* CaAl₂ [I4/mmm]: LAK D(E) averaged from about 0.2 eV below to about 0.2 eV above EF 0.375 states/eV per atom
* Cr₂PI [Pmn2₁], uniaxial strain ε = +1% along [001]: PBE D(E) averaged from about 0.2 eV below to about 0.2 eV above EF 0.670 states/eV per atom, largest local magnetic moment (spin contribution) 3.086 μ_B, energy relative to the unstrained structure 0.378 meV per atom, longitudinal stress in uniaxial tension (+) or compression (−) 0.579 GPa
* Zr₂TiNbC₂Si₂ [Pmm2], (010) in-plane biaxial strain of +0.8%: r²SCAN D(E) averaged from about 0.2 eV below to about 0.2 eV above EF 0.481 states/eV per atom, energy relative to the unstrained structure 1.805 meV per atom, average in-plane normal stress (+ tensile, − compressive) 2.336 GPa
* Au₃Pb [Fm3̄m]: LDA D(E) averaged from about 0.2 eV below to about 0.2 eV above EF 0.271 states/eV per atom, Fermi velocity averaged over the Fermi surface 10.01 10⁵ m/s
* Hf₂VCN₂ [Imm2], (010) in-plane biaxial strain of -1.5%: PBEsol (remark: not the ground state; doubtful) D(E) averaged from about 0.2 eV below to about 0.2 eV above EF 0.477 states/eV per atom, energy relative to the unstrained structure 10.15 meV per atom, average in-plane normal stress (+ tensile, − compressive) -10.12 GPa
* Au₃CuSn₄ [P2/m], uniaxial strain ε = -3% along [001]: r²SCAN D(E) averaged from about 0.2 eV below to about 0.2 eV above EF 0.307 states/eV per atom, energy relative to the unstrained structure 4.301 meV per atom, longitudinal stress in uniaxial tension (+) or compression (−) -2.191 GPa
* Co₄Al₃Si [R3], (0001) biaxial strain, ε∥ = +1.6%, ε⊥ = 0: r²SCAN D(E) averaged from about 0.2 eV below to about 0.2 eV above EF 0.689 states/eV per atom, DOS spin polarization near EF -52.14 %, largest local magnetic moment (spin contribution) 0.863 μ_B
* MoPt₅ [Cm], (001) biaxial strain, ε∥ = +3%, ε⊥ = 0: AM05 D(E) averaged from about 0.2 eV below to about 0.2 eV above EF 1.015 states/eV per atom
* HfNbS₄, nanosheet: WC D(E) averaged from about 0.2 eV below to about 0.2 eV above EF 0.361 states/eV per atom
* WNbTe₄, nanosheet: WC D(E) averaged from about 0.2 eV below to about 0.2 eV above EF 0.674 states/eV per atom
* PdFe [P6̄m2], lattice parameters set to CoFe values: PBEsol D(E) averaged from about 0.2 eV below to about 0.2 eV above EF 1.456 states/eV per atom, Fermi velocity averaged over the Fermi surface 2.945 10⁵ m/s, DOS spin polarization near EF 38.05 %, intraband plasma frequency ωp (isotropic average) 6.889 eV, ωp (basal plane) 6.858 eV, unscreened plasma frequency along c 6.952 eV
* HfTaPd₂Si₄ [Pm]: TPSS D(E) averaged from about 0.2 eV below to about 0.2 eV above EF 0.314 states/eV per atom
* Cu₂NiSb [Fm3̄m]: r2SCAN+rVV10 D(E) averaged from about 0.2 eV below to about 0.2 eV above EF 0.335 states/eV per atom, Fermi velocity averaged over the Fermi surface 7.186 10⁵ m/s
* Be₅Sc [P6/mmm], (0001) biaxial strain, ε∥ = -1.5%, ε⊥ = 0: LDA D(E) averaged from about 0.2 eV below to about 0.2 eV above EF 0.281 states/eV per atom, energy relative to the unstrained structure 4.241 meV per atom, average in-plane normal stress (+ tensile, − compressive) -4.629 GPa
* rocksalt LuS: PBE+D3 D(E) averaged from about 0.2 eV below to about 0.2 eV above EF 0.409 states/eV per atom, Fermi velocity averaged over the Fermi surface 9.488 10⁵ m/s, GH 47.18 GPa, Young's modulus (Voigt–Reuss–Hill average) 123.6 GPa, elastic stiffness c11 279.6 GPa, elastic stiffness c12 22.98 GPa
* NaLaVO₄ [I4mm], +1.8% [001]/[100] shear strain: vdW-DF-C09 D(E) averaged from about 0.2 eV below to about 0.2 eV above EF 0.494 states/eV per atom, DOS spin polarization near EF 86.34 %, largest local magnetic moment (spin contribution) 0.662 μ_B
* CaGe2 [Cmmm]: PBEsol D(E) averaged from about 0.2 eV below to about 0.2 eV above EF 0.367 states/eV per atom, Fermi velocity averaged over the Fermi surface 7.715 10⁵ m/s, energy relative to the P63mc phase 91.12 meV per atom
* NbOs₂Al [Fm3̄m]: LDA D(E) averaged from about 0.2 eV below to about 0.2 eV above EF 0.108 states/eV per atom
* L12 CuNi₃: PBE (remark: doubtful) D(E) averaged from about 0.2 eV below to about 0.2 eV above EF 1.116 states/eV per atom, DOS spin polarization near EF -56.99 %
* NbMoRh₆ [P6̄m2]: PBEsol D(E) averaged from about 0.2 eV below to about 0.2 eV above EF 0.694 states/eV per atom
* TiAs [Fm3̄m]: WC D(E) averaged from about 0.2 eV below to about 0.2 eV above EF 0.745 states/eV per atom, Fermi velocity averaged over the Fermi surface 4.508 10⁵ m/s
* ordered PtGe₀.₅Si₀.₅ [Pmma], (001) in-plane biaxial strain of -1%: r²SCAN (remark: doubtful) D(E) averaged from about 0.2 eV below to about 0.2 eV above EF 0.157 states/eV per atom, energy relative to the unstrained structure 2.521 meV per atom
* Ga₃Ge [Pm3̄m]: PW91 (remark: doubtful) D(E) averaged from about 0.2 eV below to about 0.2 eV above EF 0.350 states/eV per atom, Fermi velocity averaged over the Fermi surface 11.63 10⁵ m/s
* TaSe2 [P63/mmc]: r2SCAN+D3(BJ) D(E) averaged from about 0.2 eV below to about 0.2 eV above EF 0.764 states/eV per atom